First-principles data

* gas-phase dissociative electron attachment e⁻ + InH3(NHMe2) → InH2(NHMe2) + H⁻: PBE0-D3(BJ)//ωB97X-D3(BJ) (remark: not checked against measurements) minimum energy thermochemically required for the reaction at 0 K 2.46 eV
* wurtzite Al0.67Sc0.33N with Y on 4.17% of the cation sites, stress-free, one quasi-random Al30Sc16Y2N48 cell, single domain: HSE06 (remark: not checked against measurements) C11 301 GPa, C12 149 GPa, C13 133 GPa, C33 194 GPa, C44 103 GPa
* gaseous Al(SiMe3)Cl2, name: dichloro(trimethylsilyl)aluminium: ωB97M-V//ωB97X-D3(BJ) (remark: not checked against measurements) vertical ionization energy 9.40 eV, AIE 8.58 eV, vertical first electron affinity 0.02 eV, adiabatic electron affinity (AEA) 0.89 eV, VDE (anion) 1.80 eV
* tetragonal (P42/nmc) ZrO₂:Bi with Bi at a cation-site fraction of 6.25% and compensating V_O at an O-site fraction of 1.56%, stress-free, Zr₃₀Bi₂O₆₃ SQS supercell, one configuration: LDA (remark: not checked against measurements) short lattice constant of the pseudocubic cell 5.056 Å, intermediate pseudocubic lattice parameter 5.059 Å, longest pseudocubic lattice parameter 5.132 Å
* free pair of neutral rhodium and hafnium atoms, lowest-energy state found, with respect to the isolated atoms: scalar-relativistic LDA (remark: not checked against measurements) V(r = 0.8 Å) 615.1 eV, V(r = 0.9 Å) 357.6 eV, V(r = 1 Å) 210.1 eV
* bare RuAl(110), surface Al atom (bonded to 6 Ru and 3 Al, and to N of the adsorbate; 0.2 Å above the adsorbate-free surface's top heavy atom) beside intact adsorbed ZrCp(NMe2)3, coverage 1.00 per nm²: RPBE ΔSCF on r²SCAN+rVV10 geometries (remark: its lab check passed, but had no case like this) Al 2p3/2 BE shift from the substrate signal 0.61 eV
* splitting of an adsorbed O₂ molecule into 2 O adatoms on Cl-precovered Rh(111), Cl coverage 6.0 nm⁻², A = 1.01 nm²: RPBE//rev-vdW-DF2 (remark: any barrier to entering the layer is left out) transition-state energy relative to the gas-phase reactant -0.12 eV
* the asymmetric 33.6° grain boundary (-2 -13 5)/(-3 -3 2) (Σ33) in bcc W: r²SCAN + Landauer transport (remark: this method missed its lab check) RA 1.36 fΩ m², average reflection probability R for electrons incident from the (2̄ 1̄3 5) grain 54.2 %, average reflection probability R for electrons incident from the (3̄ 3̄ 2) grain 52.9 %, conductance per area from the Landauer formula 0.3930 ×10¹⁵ S/m²
* cubic BN, P interstitial, defect charge +3, concentration 1e20 cm⁻³, carrier-phonon scattering not included: PBEsol (partly with r²SCAN force constants) + T-matrix and Boltzmann transport (remark: the same calculation in r2SCAN missed its lab check on dopants that give free carriers; the defect's scattering is probably a little low; from a small supercell, whose images affect the defect strongly) 300 K lattice thermal conductivity with phonon MFPs boundary-limited to 20 nm 48.3 W m-1 K-1, 300 K lattice thermal conductivity with phonon MFPs boundary-limited to 100 nm 99.0 W m-1 K-1, 300 K lattice thermal conductivity with phonon MFPs boundary-limited to 1000 nm 168 W m-1 K-1
* free pair of neutral palladium and lanthanum atoms, lowest electronic state found, positive when La carries the partial positive charge: scalar-relativistic r²SCAN dipole moment at a separation of 0.35 Å 3.73 D, dipole moment at a separation of 0.4 Å 3.90 D, dipole moment at a separation of 0.45 Å 1.20 D, dipole moment at a separation of 0.5 Å -0.06 D, dipole moment at a separation of 0.6 Å 0.77 D, dipole moment at a separation of 0.7 Å 1.80 D
* a 4-atom Cu cluster on Ge(100)-(2×1), with one H on each dimer atom, lowest form found, unreacted with the surface: r²SCAN+rVV10 (remark: this method missed its lab check; may include a change of the surface itself; rests on an intact structure that is metastable against reacting with the surface; the flat form isn't level) E/atom above the bulk metal 1.44 eV, mean adsorption energy per atom relative to free atoms (positive = exothermic) 2.70 eV, splitting energy into 2-atom + 2-atom adsorbed clusters 1.13 eV
* transition state of the gas-phase oxidative addition WCp2 + NH3 → WH(NH2)Cp2, singlet pathway: ωB97X-D3(BJ) abs(ν_imag) 1439 cm^-1, Hirshfeld charge of the first reactant fragment 0.07 e
* bare monoclinic HfO2(-111), ordered monolayer of the thiol C10H5F17S (R-SH → RS* + H*, R = 1H,1H,2H,2H-perfluorodecyl, H* on a surface anion), 2.29 molecules per nm², 1 per cell: r²SCAN+rVV10 on rev-vdW-DF2 geometries (remark: not checked against measurements) ΔE_rxn per molecule (vs uncoated surface + gas, negative if favourable) -2.58 eV
* Si-substituted polar orthorhombic ZrO₂ (6.25% of cation sites) with plane-by-plane dopant filling of adjacent cation planes normal to the Pca2_1 c axis, zero stress, Zr₃₀Si₂O₆₄ supercell, homogeneous switching via Pbcm with O atoms crossing the cation planes: r2SCAN (remark: the same calculation in r2SCAN+rVV10 missed its lab check; real films switch at far lower fields) forward-switching intrinsic E_c, from the steepest gradient of the energy–polarization path 16.5 MV/cm, theoretical intrinsic coercivity from the steepest slope of the polarization-reversal path, backward 16.5 MV/cm
* amorphous SiO₂ surface with 4.1 OH nm⁻², etch step (*O)SiF3 + HF(g) + HF(g) → *OH + HF(g) + SiF4(g) (HF breaking the last Si-O back bond, with a second HF as the proton's relay; once the site has reacted with 2 HF), site with one Si atom initially bonded to three F (1.56, 1.57, 1.57 Å) and one O (1.60 Å), 1.45 nm² surface cell: r²SCAN+rVV10 (remark: not checked against measurements; one patch of a glass that a learned potential made; one site of one small amorphous model; the surface is metastable, as it has a lower form) initial-state coadsorption energy E_coads for both molecules (negative values indicate binding) -1.08 eV, energy change of reaction, separated reactants to products after desorption -0.03 eV, lowest reaction energy found among the sites, separated reactants to separated products -0.21 eV, ΔE from separated reactants to adsorbed products, prior to desorption -0.91 eV
* Co(0001) (clean surface), surface Co atom (bonded to 9 Co, and to Si and Cl of the adsorbate; 0.1 Å above the adsorbate-free surface's top heavy atom) beside reacted SiHCl3 (split into Cl2Si (on Co), H (on Co) and Cl (on Co)), at a coverage of 1.19/nm²: PBEsol ΔSCF on r²SCAN+rVV10 geometries (remark: its lab check passed, but had no case like this; other products may be lower; about the mean of a spin-split line) Co 2p3/2 BE shift from the substrate signal -0.17 eV
* GaN, Zn on the Ga site, charge 0, spin 1/2, about Cs symmetry, nucleus: N with 3 Ga at 1.91 to 1.93 Å and 1 Zn at 1.99 Å, 3.32 Å from the atom with the most spin, mean of 2 alike: DD-PBE0 on HSE06 geometries ¹⁴N isotropic hyperfine coupling constant 1.83 MHz, b(¹⁴N) in A∥ = a + 2b 3.20 MHz, ¹⁴N quadrupole coupling constant e²qQ/h -0.81 MHz, integrated spin magnetization in the atom's Voronoi volume 0.059 electrons
* Heusler Ag₂InLi in Fm3̄m: r²SCAN + Boltzmann transport with electron-phonon scattering (remark: this method missed its lab check on Hall coefficients for a constant mean free path) ordinary R_H at 295 K (low-field limit, negative if electron-like) 0.598 ×10⁻¹⁰ m³/C, phonon-limited Hall mobility μ_H at 295 K 8.1 cm² V⁻¹ s⁻¹
* AlCo in Pm3̄m, freestanding 3.99 nm (110) film, 20 monolayers, 300 K, transport along [11̄0]: RPBE on rescaled PBEsol geometries (remark: not checked against measurements) ballistic conductance per unit width G/W 18.8 G₀/nm, ballistic conductance per unit area 0.359 ×10¹⁵ S/m², per-area ballistic conductance ratio (G/A)/(G/A)_bulk 0.857, relative conductivity σ/σ_bulk (constant-τ approximation, same τ for both) 0.710
* aqueous [TiOCl2(OH)(H2O)2]⁻, octahedral, singlet: ωB97M-V/SMD//B3LYP-D4 with 12 explicit outer waters summed IAO partial charge of the outer waters -0.07 e
* wz-AlN:Mg,Zr with 16.7% Mg and 16.7% Zr as percentages of all cation sites, stress-free, Al₃₂Mg₈Zr₈N₄₈ SQS supercell, one configuration: HSE06 (remark: the same calculation in r2SCAN+rVV10 missed its lab check) electronic dielectric constant in the basal plane 4.73, ε_∞,∥ 4.93
* free pair of neutral sulfur and iron atoms, lowest unrestricted SCF solution located: scalar-relativistic ωB97M-V (remark: unlike r2SCAN's) number of unpaired electrons (n_α − n_β) at r = 1.3 Å 2, number of unpaired electrons (n_α − n_β) at r = 1.4 Å 2
* amorphous In-Ga-Zn-O (In:Ga:Zn = 3:1:2), O atom (bonded to 3 In at 2.08 to 2.16 Å), defect-free quenched configuration #1: r²SCAN with semicore states (remark: such values missed their lab check; a learned potential made the glass) nuclear quadrupole coupling constant C_Q of ¹⁷O 4.20 MHz
* vapor-phase oxidative addition (OA) step Ru(C₆H₆) + H₂O → RuH(C₆H₆)(OH): PBE0-D3(BJ)//ωB97X-D3(BJ) (ωB97X-V for some structures) (remark: the same calculation in ωB97M-V missed its lab check on transition metals' reaction enthalpies) heat of reaction ΔH at 298 K -142.5 kJ mol⁻¹